[HSE06 hybrid DFT] CdZn4Se3Te2(010) slab in Imm2, 4.2 Å film: theoretical smallest direct gap = 2.552 eV